Computed values

crystal	symmetry	case	functional	θD^el [K]
Hf3Ti2In3	Immm	-	DFT-PBEsol	272.9
Cs2Sr2AsSb	No. 99	-	DFT-r2SCAN	132.6
NbZn2Tl	No. 123	-	DFT-r2SCAN	324.9
Ga5Al2N7	No. 44	Imm2 order with 29% unlike pairs	PET-OMAD-S (machine-learned potential)	652.9
TlTaO4	No. 13	-	DFT-PBEsol	329.0
Mg3Al2O6	R3m	-	DFT-HSE06	658.4
TaPd3	No. 59	-	DFT-PBEsol	331.8
Mg5Ag6Ga	No. 71	-	DFT-PBEsol	268.0